Calculations on BaCu2O2 (I41/amd) (+6.75% shear strain between [001] and [100]) with rigid-ion Morse (force field) yield a strain-induced change in total energy of 3.466 meV/atom and a shearing stress of 1.039 GPa.
With DFT-r2SCAN, we obtain for PtGeS (P2₁3) a ρ_calc of 9.690 g cm⁻³, an average nearest-neighbor distance ⟨d_NN⟩ of 2.375 angstrom, a unit-cell edge length a of 5.901 angstrom and a mean separation ⟨d⟩ between sulfur and its 4 closest neighbors of 2.436 angstrom.
With DFT-r2SCAN, we obtain for Sb₂ScAlO₆ (R3m) (+0.75% shear strain between [1-100] and [0001]) a lowest optical phonon frequency at Γ (imaginary shown as negative) of 70.97 cm⁻¹, a direction-averaged optical dielectric constant of 4.527 and a long-wavelength index of refraction (isotropic average) of 2.128.
Calculations on AlSb (P4₂/mnm) with DFT-PBEsol yield a heat of formation of 0.0 eV atom⁻¹. As measured, AlSb (F-43m) has a formation enthalpy of -50.2 kJ/mol.